DFT results

[rev-vdW-DF2] rhombohedral BFO, bismuth-site beryllium, 1 in 8 (remark: doubtful: it includes the strain energy of another functional's geometry): substitution energy = -0.38 eV
[DFT (PBEsol)] BaZnSn2 (001) [Cmcm], 7.1 Å film: surface energy = 0.65 J/m²
[DFT (r2SCAN)] Ta8Ru [I4/mmm]: density of states within about 0.4 eV of the Fermi level = 0.925 states/eV per atom
[DFT (PBEsol)] CdHg4Te5 (100) [Imm2], 4.6 Å film: ionization potential = 5.06 eV